## a-YO0.91N0.39 deposited on GaN
r²SCAN with hybrid band edges results
remark: a learned potential made the glass; this method missed its lab check
valence band offset (VBO, hole barrier): -0.434 eV